Simulation summary

Task: estimate the hybrid DFT (HSE06) result for V_O with 2 added F near the a-HfO2/a-InGaZnO4 interface (6.3 Å into the amorphous InGaZnO4 from interface 1) (remark: one site in one model; includes a wider rearrangement of the stack; not checked against measurements).
Answer: energy gained by binding 2 separate interstitial F atoms from 5.0 Å into a-InGaZnO4 (positive if bound), E_F at the bottom of the a-InGaZnO4 conduction band 1.99 eV